{"formula": "4H-silicon carbide", "case": "Fe in an interstitial position (Fe(i)), net spin 2 μB at charge 0 and 1 μB at charge -1", "xc": "DD-r2SCAN", "ΔQ (0/-1) [amu^½ Å]": 1.43, "largest atom displacement on changing charge state, 0/-1 [Å]": 0.14}
{"formula": "cubic rocksalt (B1) AlN doped with germanium on 6.25% of the cation sites, charge-balanced by vacancies on 2.08% of the cation sites", "case": "stress-free, one quasi-random Al44Ge3N48 cell", "xc": "r2SCAN meta-GGA", "remark": "not checked against measurements", "cell length a [Å]": 4.048}
{"formula": "amorphous phase of In-Ga-Zn-O with 5:1:3 cation stoichiometry", "case": "Zn atom (bonded to 4 O at 1.92 to 1.99 Å), defect-free, quenched sample 4", "xc": "r2SCAN meta-GGA", "remark": "such values missed their lab check; a learned potential made the glass", "⁶⁷Zn quadrupolar coupling constant C_Q [MHz]": 16.7, "asymmetry η_Q of the quadrupole coupling tensor": 0.54}
{"formula": "wurtzite gallium nitride", "case": "O in an interstitial position (O(i)), net spin 1 μB at charge -1 and 0 μB at charge -2, in a metastable form at charge -2", "xc": "r2SCAN meta-GGA", "remark": "one charge is never the lowest (negative U); such barriers missed their lab check, and real ones can be far lower", "ΔE_b for electron capture, q = -1 (classical, from potential energy curves along the configuration coordinate) [eV]": 0.17, "electron capture barrier from Marcus theory (initial charge state -1) [eV]": 0.15, "Marcus barrier for valence-band hole capture by the -2 charge state [eV]": 0.18}
{"formula": "diffusion of the Al vacancy along the coincidence interface of RuAl(110) with Ti-terminated TiN(111)", "case": "matched at 13:21 surface cells, rotated by 11.3°, TiN strained by 1.7% and -1.2%", "xc": "DFT (PBEsol)", "remark": "the same calculation in r2SCAN missed its lab check; an idealized interface; not relaxed in its magnetic state", "segregation energy relative to the same defect in bulk RuAl (negative = favourable) [eV]": -1.00}
{"formula": "bare alpha-Al2O3(0001)", "case": "ligand transfer O* + Hhfac → O-H* + hfac*, which hands hfac to a top Al atom (originally bonded to 3 O), 1.37 nm² cell", "xc": "r2SCAN+rVV10", "O-Al distance of the newly formed bond in the product [Å]": 2.23, "H-O distance of the newly formed bond in the product [Å]": 0.99}
{"formula": "bare anatase TiO2(101)", "case": "surface Ti atom (bonded to 5 O, and to O of the adsorbate; 0.5 Å below the adsorbate-free surface's top heavy atom) beside the adsorbed product of the step MoO2Cl* → MoO2* + Cl* (earlier: MoO2Cl2 dissociates at its bond to Cl), coverage 0.86 per nm²", "xc": "PBEsol ΔSCF on r2SCAN+rVV10 geometries", "remark": "its lab check passed, but had no case like this; its calibration, in a metal, may not carry over; the product may have lower forms; less sure for a transition metal in a compound", "titanium 2p3/2 ionisation energy referred to the adsorbate-free surface's vacuum level after calibration against a single measured line [eV]": 462.93}
{"formula": "α-cristobalite SiO2(101) with 4.9 Q³ silanols/nm²", "case": "surface O atom (bonded to Si, and to Mo of the adsorbate; 0.3 Å below the adsorbate-free surface's top heavy atom) beside the adsorbed product of the step O-MoCl4* + MeOH → O-MoCl3(OMe)* + HCl (earlier: MoCl5 binds at O-H and loses Cl as HCl), coverage 0.61 per nm²", "xc": "r2SCAN ΔSCF on r2SCAN+rVV10 geometries", "remark": "its lab check passed, but had no case like this; the product may have lower forms", "oxygen 1s ionisation energy referred to the adsorbate-free surface's vacuum level after calibration against a single measured line [eV]": 537.37, "oxygen 1s core-electron binding energy shift (ΔCEBE) from the same level in the substrate [eV]": -0.60, "O 1s XPS shift due to initial-state effects, measured from the substrate's own peak [eV]": 0.65, "final-state contribution to the O 1s core-level shift relative to the substrate peak [eV]": -1.25}
{"formula": "an isolated pair of neutral Sn and Pt atoms", "case": "lowest electronic state found, relative to the separate atoms", "xc": "scalar-relativistic PBE0", "remark": "not checked against measurements; lacks spin-orbit coupling, which matters here", "E_int at R = 1.8 Å [eV]": 4.089, "E_int at R = 2 Å [eV]": -1.758, "E_int at R = 2.2 Å [eV]": -3.731}
{"formula": "gas-phase reaction [Pb(NEtMe)2]2 → 2 Pb(NEtMe)2", "xc": "PBE0-D3(BJ)", "remark": "not checked against measurements", "ΔH_diss at 298 K [kJ/mol]": 133.2, "entropy change of the reaction at 298 K and 1 bar [J/(mol K)]": 210}
{"formula": "amorphous In-Ga-Zn oxide (In:Ga:Zn = 2:1:1)", "case": "O atom (bonded to 1 In, 1 Ga and 1 Zn; 2.86 Å from the defect) at an O vacancy (charge 0; the missing O was bonded to 4 In; nearest metals In at 1.7 Å, In at 1.9 Å, In at 2.4 Å, In at 2.7 Å and In at 3.6 Å)", "xc": "HSE06 on r2SCAN geometries", "remark": "such values missed their lab check; a learned potential made the glass", "¹⁷O quadrupole coupling constant (C_Q) [MHz]": 2.92}
{"formula": "InGaZnO4 (space group R3m) doped with 3.1×10²¹ cm⁻³ Tl on 25% of the Ga sites", "case": "crystal with Ga and Zn in separate layers, periodic array of neutral dopants, at the undoped r2SCAN lattice, no spin-orbit coupling", "xc": "r2SCAN meta-GGA", "remark": "not checked against measurements", "relative conduction band velocity at E_F assuming one electron per dopant (doped over undoped, with the dopant-array band-folding correction)": 0.89, "Bloch spectral weight of the unfolded CB where E_F would lie if each dopant donated one electron [%]": 71, "thallium admixture in the conduction band at the level reached if each dopant gave one electron [%]": 25, "projected weight of the undoped conduction band on the atom to be replaced, at the level one electron per dopant would reach [%]": 4.3}